| formula | system | theory | remark | lattice constant along the armchair axis [Å] | lattice constant along the zigzag axis [Å] | thickness between its outer atomic planes [Å] | polar displacement of the metals along the armchair axis [Å] | in-plane 2D polarization [pC/m] | effective charge of a metal atom over its polar displacement [e] |
|---|---|---|---|---|---|---|---|---|---|
| single GeS sheet adopting the SnS crystal structure | at -2% strain along the armchair axis with the other axis held, relaxed from a polar start | r2SCAN+rVV10 | not checked against measurements | 4.504 | 3.535 | 2.61 | 0.643 | 540 | 4.2 |
| single SnSe sheet adopting the SnS crystal structure | at +2% strain along the zigzag axis with the other axis held, relaxed from a polar start | PBEsol | not checked against measurements; the polar form is unstable; another form is lower than the polar one | 4.236 | 4.322 | 2.68 | 0.078 | 73 | 5.3 |